First-principles data

formula  space group  system  theory  remark  result
VPdCuP2  Pmm2, No. 25  -  r2SCAN+rVV10  -  volume 13.8 Å³ per atom
La4Fe6O15  P1, No. 1  -  a learned potential, on a structure that the potential relaxed and DFT didn't  -  volume by a learned potential, on a structure that it relaxed and DFT didn't 13.44 Å³ per atom; formation energy by a learned potential, on a structure that it relaxed and DFT didn't -2.560 eV per atom; energy above rivals by a learned potential, on a structure that it relaxed and DFT didn't 90 meV per atom
TiNbCrMnNi  P21/m, No. 11  -  r2SCAN meta-GGA  -  density 7.36 g/cm³; energy above competing phases 62 meV/atom; cohesive energy 4.61 eV/atom; states at Fermi level 0.50 per eV per atom
Sc2WCoOs4B2  P4/mbm, No. 127  -  r2SCAN meta-GGA  -  density 14.09 g/cm³; energy above competing phases -17 meV/atom; cohesive energy 7.05 eV/atom; states at Fermi level 0.41 per eV per atom
Fe3N3H2  P1, No. 1  -  r2SCAN meta-GGA  -  density 4.33 g/cm³; cohesive energy 4.19 eV/atom
MoGe3P5  P-1, No. 2  -  r2SCAN+rVV10  -  density 4.70 g/cm³; energy above competing phases 151 meV/atom; cohesive energy 4.07 eV/atom; states at Fermi level 0.07 per eV per atom
ZrNbMoS5  P1, No. 1  -  r2SCAN+rVV10  -  energy of formation -1.36 eV per atom
SrLa  Pm-3m, No. 221  -  r2SCAN meta-GGA  -  net moment 0.00 μB per atom
MgTiNb2  Pm, No. 6  -  r2SCAN meta-GGA  the magnetic order is undecided  largest atomic moment 0.92 μB; magnetisation 0.02 T; size of the spin polarisation at Fermi level 1 %; lead of parallel spins over the best other order 0.0 meV per magnetic atom
Mn4PbAs2  R-3m, No. 166  -  r2SCAN meta-GGA  -  energy of formation -0.22 eV per atom
YScO2(O2)  P2/c, No. 13  -  r2SCAN meta-GGA  -  energy of formation -3.18 eV per atom
PrPtSi  P-6m2, No. 187  no spin  r2SCAN meta-GGA  -  density 9.21 g/cm³; states at Fermi level 0.644 per eV per atom
Co4Pd5  I4/mmm  -  r2SCAN meta-GGA  -  net moment 1.07 μB per atom
SrNbO2  I4/mmm, No. 139  -  r2SCAN meta-GGA  -  net moment 0.01 μB per atom
MgZnS2  P21/c, No. 14  -  r2SCAN+rVV10  -  volume 21.3 Å³ per atom
Sb2Te3 (01-12) surface  R-3m, No. 166  -  r2SCAN+rVV10  -  surface energy 0.43 J/m²
CsCe(BO3)(CO3)  Cc, No. 9  -  HSE06 hybrid DFT  -  calculated least direct gap 3.06 eV
Hg3BeS4  P1, No. 1  -  r2SCAN+rVV10  -  net moment 0.00 μB per atom
FeBeSi  I4mm  (110) surface, no spin  r2SCAN meta-GGA  -  work function 4.49 eV
Cr2InSi  P1, No. 1  -  r2SCAN meta-GGA  -  net moment 0.01 μB per atom
Ni3Ga2As  Pnma, No. 62  -  GGA-PBEsol  -  shear modulus 53 GPa; Young's modulus 143 GPa
FeSc3O6  Ibca, No. 73  -  r2SCAN+U  -  volume 11.6 Å³ per atom
PdInF5  P63/mmc  -  r2SCAN meta-GGA  -  energy of formation -1.94 eV per atom
TaCO4  I41/a, No. 88  -  r2SCAN+rVV10  -  volume 13.7 Å³ per atom